r2SCAN+rVV10 gives the potassium lithium mercury chloride K₂LiHgCl₅ [Cmc2₁] a ⟨V_Bader⟩(K) of 20.5 Å3, a ⟨V_Bader⟩(Li) of 3.6 Å3, a ⟨V_Bader⟩(Hg) of 20.1 Å3 and a ⟨V_Bader⟩(Cl) of 32.6 Å3. r²SCAN gives intermetallic La₂Ag₇Al₃ [P2/m] a ⟨V_Bader⟩(La) of 23.3 Å3, a ⟨V_Bader⟩(Ag) of 21.8 Å3 and a ⟨V_Bader⟩(Al) of 15.3 Å3. r²SCAN predicts that intermetallic CaNi₆Ga₄ [P6̄m2] has a ⟨V_Bader⟩(Ca) of 12.7 Å3, a ⟨V_Bader⟩(Ni) of 13.5 Å3 and a ⟨V_Bader⟩(Ga) of 13.9 Å3. r²SCAN gives CuSi₂P₃ [Imm2] a ⟨V_Bader⟩(Cu) of 13.9 Å3, a ⟨V_Bader⟩(Si) of 9.0 Å3 and a ⟨V_Bader⟩(P) of 25.1 Å3. r²SCAN gives tantalum hemicarbide [P3̄1m] a ⟨V_Bader⟩(Ta) of 15.0 Å3 and a ⟨V_Bader⟩(C) of 11.3 Å3. r²SCAN predicts that Li4TaO4 [I4/m] has a ⟨V_Bader⟩(Li) of 3.0 Å3, a ⟨V_Bader⟩(Ta) of 14.2 Å3 and a ⟨V_Bader⟩(O) of 17.2 Å3. r²SCAN gives CmBS3 [Pna21] a Bader basin volume averaged over Cm sites of 19.1 Å3, a ⟨V_Bader⟩(B) of 4.0 Å3 and a ⟨V_Bader⟩(S) of 25.6 Å3. r2SCAN+U gives Rb4AgPu3O12 [I4/m] a ⟨V_Bader⟩(Rb) of 22.8 Å3, a ⟨V_Bader⟩(Ag) of 18.4 Å3, a ⟨V_Bader⟩(Pu) of 13.6 Å3 and a ⟨V_Bader⟩(O) of 14.4 Å3. r2SCAN+U gives the barium copper titanium oxide BaCu₃Ti₄O₁₂ [Im3̄] a ⟨V_Bader⟩(Ba) of 17.7 Å3, a ⟨V_Bader⟩(Cu) of 9.7 Å3, a ⟨V_Bader⟩(Ti) of 6.9 Å3 and a ⟨V_Bader⟩(O) of 11.4 Å3. r2SCAN+rVV10 predicts that C₁₂H₁₂Br₂CdN₄O₆ [Fdd2] has a ⟨V_Bader⟩(Cd) of 15.9 Å3, a ⟨V_Bader⟩(C) of 9.6 Å3, a ⟨V_Bader⟩(O) of 16.2 Å3, a ⟨V_Bader⟩(N) of 8.3 Å3, a ⟨V_Bader⟩(H) of 5.8 Å3 and a ⟨V_Bader⟩(Br) of 36.4 Å3. r²SCAN gives KRhNp2S4 [Cmcm] a ⟨V_Bader⟩(K) of 20.2 Å3, a ⟨V_Bader⟩(Rh) of 19.1 Å3, a ⟨V_Bader⟩(Np) of 20.1 Å3 and a ⟨V_Bader⟩(S) of 27.0 Å3. r²SCAN gives rock-salt barium oxide [Fm3̄m] a ⟨V_Bader⟩(Ba) of 25.0 Å3 and a ⟨V_Bader⟩(O) of 17.6 Å3. r²SCAN gives intermetallic CaAg₆Sn₂ [P4/mmm] a ⟨V_Bader⟩(Ca) of 16.3 Å3, a ⟨V_Bader⟩(Ag) of 19.8 Å3 and a ⟨V_Bader⟩(Sn) of 29.2 Å3. r²SCAN gives the cadmium thorium molybdenum oxide CdThMo₃O₁₂ [P6₃/m] a ⟨V_Bader⟩(Cd) of 15.3 Å3, a ⟨V_Bader⟩(Th) of 16.5 Å3, a ⟨V_Bader⟩(Mo) of 11.2 Å3 and a ⟨V_Bader⟩(O) of 16.5 Å3. r2SCAN+rVV10 gives Sr2NiCuSb2 [P-6m2] a ⟨V_Bader⟩(Sr) of 19.7 Å3, a ⟨V_Bader⟩(Ni) of 20.8 Å3, a ⟨V_Bader⟩(Cu) of 20.0 Å3 and a ⟨V_Bader⟩(Sb) of 35.9 Å3. r²SCAN predicts that the zirconium iridium silicide Zr₂Ir₁₂Si₇ [P3̄] has a ⟨V_Bader⟩(Zr) of 13.4 Å3, a ⟨V_Bader⟩(Ir) of 18.9 Å3 and a ⟨V_Bader⟩(Si) of 7.7 Å3.